We ran DFT-PBEsol on Mg2CuFeO3Se (space group No. 129) and found that its formation energy per atom is -1.36 eV per atom. We ran DFT-PBEsol on SmCuO3 (space group No. 221) and found that its formation energy per atom is -1.84 eV per atom.